crystal  space group  functional  effective mass of electrons [mₑ]
orthorhombic CaCs2Cl3F  Immm  r2SCAN+rVV10  0.44
tetragonal In2MgTe4  P-42m  r2SCAN+rVV10  0.18
triclinic Ag2AsPS4  P1  r2SCAN+rVV10  0.96
orthorhombic Rb5AsS4F2  Amm2  r2SCAN+rVV10  1.10
GaV2O6  P42nm  r2SCAN+U  5.90
La2Pd2O5  P42/m  r²SCAN  1.50
orthorhombic HgCaBaSb2  Cmc2_1  r2SCAN+rVV10  0.29
trigonal RhSCl  P3m1  r2SCAN+rVV10  1.40
trigonal ZnGeTeO6  P-31c  r²SCAN  0.29
Bi5Nb3O15  Pnc2  r2SCAN+rVV10  0.88
hexagonal AlBeLa3S7  P6_3  r²SCAN  1.20
GdYO2Te  I4mm  r²SCAN  1.80
triclinic C17H15NO  P-1  r2SCAN+rVV10  4.50
tetragonal In2AgNaS4  I-4  r2SCAN+rVV10  0.22
trigonal BaSiTeO6  P-31c  r²SCAN  0.60
monoclinic Rb3BrClF  P2_1/m  r2SCAN+rVV10  0.43